Simulation summary

Formula; Symmetry; Functional; Remark; net spin moment [Bohr magnetons per atom]
Ga₁₈Mg₁₁S₃₆; P1; HSE06; -; 0.00
WSn₂O₅; C2/m; HSE06; -; 0.00
Sr2Be(SO4)(OH)2F2; C2; HSEsol; -; 0.00
In4Ga3O9(AsO4); R-3; r2SCAN; -; 0.00
BeSnB₂O₆; R3̄; r2SCAN; -; 0.00
Pr2ZrIr; P4/nmm; r2SCAN; 4f moments left out; 0.00
La₂LiI₃; I4/mmm; r2SCAN+rVV10; -; 0.00
Nb₃CeO₉; Pmma; r2SCAN; -; 0.00
Sn₂NiF₆; Pa3̄; r2SCAN+U; -; 0.00
cubic Be₃N₂; -; HSE06; -; 0.00
Hf₃Li₂Te₇; R3; r2SCAN; -; 0.00
rh-In₂O₃; -; r2SCAN; -; 0.00
Ga16Sn7SiO40; Pmm2; r2SCANh; -; 0.00
PtGe; P6₃/mmc; r2SCAN; -; 0.00
W₂RbO₆; Pmma; r2SCAN; -; 0.00
Na₇O₆P; P2₁3; PBEsol; -; 0.00
In₇Ag₂₄Si; Pm3̄m; r2SCAN; -; 0.00
ZnIr₂Co; P6̄m2; r2SCAN; -; 0.72
AlGaO₃; Pna2₁; r2SCAN; -; 0.00
Cu₁₇NiP₉; I4̄m2; r2SCAN; -; 0.00
BiB3O6; C2; r2SCAN+rVV10; -; 0.00
Ir₇Er₄Ge₆; Im3̄m; r2SCAN; 4f moments left out; 0.00
Ga₂MgSiP₄; I4̄; r2SCAN; -; 0.00
Zr₅KSe₆; P6̄m2; r2SCAN; the magnetic order is undecided; 0.00
ScTlGeS₄; P2₁; r2SCAN; -; 0.00
CsZr4N5; R-3m; PBEsol; -; 0.00
TiHf₆N₈; P1̄; r2SCAN; -; 0.00
calcite-type InBO₃; -; HSE06; -; 0.00
NbAg₃Te₄; P4̄3m; r2SCAN+rVV10; -; 0.00
Fe₄NaAs₂; P4₂/mnm; r2SCAN; -; 0.00
ScWN; P4/nmm; r2SCAN; -; 0.00
CoCr3Cl12; P2; r2SCAN+U+rVV10; the magnetic order is undecided; 0.56